Simulation summary

When the TlErS₂(0001) [R-3m]/AlInP₂(100) [P-4m2] [zincblende (110)] interface is calculated with r2SCAN+rVV10 with HSE06 band edges (remark: 4f levels left out), the valence-band offset (TlErS₂ minus AlInP₂) is 0.716 eV and the conduction-band offset (TlErS₂ minus AlInP₂) is 0.342 eV.

We ran r2SCAN+rVV10 on an Ag(100) [Fm-3m]/Rb₂PtC₂(10-10) [P-3m1] stack and found that its closest atomic contact across the interface is 3.29 Å and its interface dipole is 2.47 eV.